First-principles data

Q: What does r²SCAN+rVV10 give for the band of the Si-O stretch of OH bonded to Si (mixed with the bend of OH bonded to Si; motion of the slab's own bonds; 5 modes per cell) at the reacting site after the step Ta-O-H* + HfCl4 → Ta-O-HfCl3* + HCl (earlier: TaCl5 binds at O-H and loses Cl as HCl, then H2O replaces the grafted group's Cl with OH, releasing HCl (four times)) on low-cristobalite SiO2(101) (single-silanol coverage: 4.9 nm⁻²) (computational cell 1.6 nm² in area) (remark: such values missed their lab check in r2SCAN+rVV10; the product may have lower forms)?
A: The harmonic wavenumber (intensity-weighted mean) is 934 cm-1 and the harmonic wavenumber with D in place of H is 923 cm-1.

Task: estimate the r²SCAN+rVV10 result for a gain peak (mostly the Si-H stretch of SiH bonded to three Si; the higher in wavenumber of 2 such) in the infrared difference spectrum (after less before, reacting groups only, field normal to the surface, 20 cm-1 line width) of the step Si-H* + Mo(NtBu)2(NMe2)2 → Si-Mo(NtBu)2(NMe2)* + HNMe2 on hydrogen-terminated silicon (100)-(2×1) with one hydrogen atom at each end of every dimer (computational cell 1.2 nm² in area) (remark: the product may have lower forms).
Answer: harmonic wavenumber 2188 cm-1

Task: estimate the r²SCAN+rVV10 result for a loss peak (mostly the O-H stretch of hydrogen-bonded OH bonded to two Hf) in the infrared difference spectrum (after less before, reacting groups only, field normal to the surface, 20 cm-1 line width) of the step O-H* + SiH3(NSi2H6) → O-SiH3* + disilazane on hydroxylated monoclinic HfO2(-111), with 2.3 terminal OH and 2.3 bridging OH per nm² (1.3 nm² cell) (remark: such values missed their lab check in r2SCAN+rVV10; the product may have lower forms).
Answer: harmonic wavenumber 3110 cm-1

Q: What does rev-vdW-DF2 give for the band of the torsion of NH2 bonded to Si (mixed with the wag of NH2 bonded to Si; one mode per cell) at the reacting site after the step N-H* + HfCl4 → N-HfCl3* + HCl on amorphous Si3N4 with surface NH2 (4.3 nm⁻²) and NH (4.3 nm⁻²) (computational cell 1.2 nm² in area) (remark: such values missed their lab check in r2SCAN+rVV10; one small patch, and a learned potential made the glass; the product may have lower forms; less sure, as it couples to atoms that were held)?
A: The harmonic wavenumber is 704 cm-1.

Task: estimate the HSE06 at r²SCAN's lattice result for an oxygen interstitial neighboring indium-site silicon in c-In2O3 (charge +2, C1 symmetry, local vibrational mode: the 3rd highest of 5) (remark: its lab check passed, but had no case like this).
Answer: harmonic wavenumber 711 cm-1

Task: estimate the rev-vdW-DF2 result for the band of the C-C stretch of CH bonded to two C and Ru (mixed with the bend of CH bonded to two C and Ru; the higher in wavenumber of 2 such; one mode per cell) at the reacting site before the step C5H5* + H* → CpH (earlier: CpH dissociates at a bond to H) on pristine Ru(0001) (computational cell 1.0 nm² in area) (remark: such values missed their lab check in r2SCAN+rVV10).
Answer: harmonic wavenumber 1279 cm-1

Task: estimate the r²SCAN+rVV10 result for the band of the C-H stretch of CH3 bonded to N (the higher in wavenumber of 2 such; 2 modes per cell) at the reacting site after the step SiMe3(NMe2) → SiMe3* + NMe2* on pristine Rh(111) (computational cell 1.0 nm² in area) (remark: such values missed their lab check in r2SCAN+rVV10; the product may have lower forms).
Answer: harmonic wavenumber (intensity-weighted mean) 2992 cm-1, anharmonic wavenumber (Morse estimate) 2830 cm-1 and harmonic wavenumber with D in place of H 2191 cm-1

Q: What does RPBE at r²SCAN's lattice give for hydrogen at an interstitial site neighboring aluminum-site hafnium in theta-Al2O3 (C2/m, monoclinic) (charge -1, Cs symmetry, local vibrational mode: the 3rd highest of 3)?
A: The harmonic wavenumber (100-site cell, one k-point) is 1308 cm-1.